Calculated properties

When F on N's site next to Zn on Ga's site in wurtzite GaN in P63mc (charge 0, spin 1/2, about C1 symmetry, nucleus: Ga with 3 N at 1.95 to 1.96 Å, with the most spin) is calculated with PBEsol on HSE06 geometries (remark: this charge is never the stable one), the quadrupole coupling eQVzz/h of ⁶⁹Ga is 33.9 MHz and the net spin on the atom (in its Voronoi cell) is 0.317 electrons.
We ran r2SCAN on HSE06 geometries on Br on O's site in β-Ga2O3 in C2/m (charge +2, spin 1/2, on the O site with 3 Ga at a mean 1.91 Å, about C1 symmetry, nucleus: Ga with 5 O at 1.90 to 2.07 Å and 1 Br at 2.49 Å, 3.83 Å from the atom with the most spin) (remark: this charge is never the stable one) and found that its quadrupole coupling eQVzz/h of ⁶⁹Ga is -9.13 MHz and its net spin on the atom (in its Voronoi cell) is -0.001 electrons.